Computed values

## gaseous Se(NEtMe)(OH), name: (ethylmethylamido)(hydroxo)selenium
ωB97M-V//ωB97X-D3(BJ) results
remark: the ion is at best metastable
change in the cation's energy on relaxing from the neutral's geometry: -0.88 eV

## gaseous HfCp2Cl2, name: dichlorobis(cyclopentadienyl)hafnium
ωB97M-V//ωB97X-D3(BJ) results
change in the cation's energy on relaxing from the neutral's geometry: -0.25 eV
change in the anion's energy on relaxing from the neutral's geometry: -0.37 eV

## gaseous MgH(OH), name: hydrido(hydroxo)magnesium
ωB97M-V//ωB97X-D3(BJ) results
change in the cation's energy on relaxing from the neutral's geometry (the cation is rearranged): -3.54 eV

## gaseous Si(nBu)F3, name: butyltrifluorosilane
ωB97M-V//ωB97X-D3(BJ) results
change in the cation's energy on relaxing from the neutral's geometry: -1.01 eV

## gaseous TaO, name: tantalum monoxide
ωB97M-V//ωB97X-D3(BJ) results
change in the cation's energy on relaxing from the neutral's geometry: -0.03 eV
change in the anion's energy on relaxing from the neutral's geometry: -0.04 eV

## gaseous SiCl(OMe)2, name: chlorodimethoxosilicon
ωB97M-V//ωB97X-D3(BJ) results
change in the cation's energy on relaxing from the neutral's geometry: -1.54 eV
change in the anion's energy on relaxing from the neutral's geometry: -1.07 eV

## gaseous PtCl4, name: platinum tetrachloride
ωB97M-V//ωB97X-D3(BJ) results
remark: a ground state's spin is unsure
change in the cation's energy on relaxing from the neutral's geometry (the cation is rearranged): -0.55 eV

## gaseous SiH(NsBu2), name: (di-sec-butylamido)hydridosilicon
ωB97M-V//ωB97X-D3(BJ) results
change in the cation's energy on relaxing from the neutral's geometry: -0.48 eV